Computed values

PBEsol on HSE06 geometries gives Y on Si's site in alpha-quartz SiO2 (P3221) (charge 0, spin 1/2, about C1 symmetry, nucleus: Si with 4 O at 1.60 to 1.61 Å, 3.53 Å from the atom with the most spin) (remark: the isotropic part lacks core polarization) a Si-29 contact hyperfine constant of 2.29 MHz and a silicon-29 dipolar hyperfine coupling constant (A∥ − A_iso)/2 of -0.46 MHz.